Computed values

- SiO2(101) (α-cristobalite, 4.9 single silanols/nm²), band of the Si-O stretch of OH bonded to Si (the lower in wavenumber of 2 such; one mode per cell) at the reacting site after the step Mg-O-H* + Hf(NMe2)4 → Mg-O-Hf(NMe2)3* + HNMe2 (earlier: MgCp2 binds at O-H and loses Cp as CpH, then H2O replaces the grafted group's Cp with OH, releasing CpH), 1.6 nm² supercell: r2SCAN+rVV10 (remark: not checked against measurements; the product may have lower forms) infrared intensity I_⊥ (per cell, field perpendicular to the surface plane) 65 km/mol